DFT results

- ordered Mg0.25Cd0.75S0.75Se0.25 [P3m1, No. 156], neutral missing S atom (site 1 of 3), 32-atom simulation cell, with respect to the elemental phases: PBEsol formation energy E_f 3.6 eV
- ZnCuLa4 [P4/mmm, No. 123], neutral La-on-Zn antisite defect, 24-atom simulation cell, with respect to the elemental phases: rev-vdW-DF2 (remark: doubtful: it includes the strain energy of another functional's geometry) formation energy E_f 1.4 eV
- ordered In0.25Al0.75P0.5Sb0.5 [Cmm2, No. 35], neutral Al-on-In antisite defect, 32-atom simulation cell, with respect to the elemental phases: PBEsol formation energy E_f -0.4 eV
- Zn6Au4Sr [P-6m2, No. 187], neutral missing Zn atom (11-fold site), 33-atom simulation cell, with respect to the elemental phases: SevenNet-l3i5 (machine-learned potential) formation energy E_f 0.7 eV
- Ga5HfMg2 [P-1, No. 2], neutral native Ga interstitial, 32-atom simulation cell, with respect to the elemental phases: PBEsol (remark: doubtful) formation energy E_f 1.2 eV
- AlGa4N4P [Imm2, No. 44], neutral N-on-P antisite defect, 50-atom simulation cell, with respect to the elemental phases: PBEsol formation energy E_f -1.8 eV
- Pb4AsI5 [P-1, No. 2], neutral native As interstitial, 30-atom simulation cell, with respect to the elemental phases: HSE06 (remark: doubtful: it includes the strain energy of another functional's geometry) formation energy E_f 1.3 eV
- ordered Hf0.2Zr0.8Se1.4Te0.6 [P3m1, No. 156], neutral missing Zr atom (site 4 of 4), 45-atom simulation cell, with respect to the elemental phases: PET-OMat-S (machine-learned potential) (remark: doubtful: it includes the strain energy of another functional's geometry) formation energy E_f 6.9 eV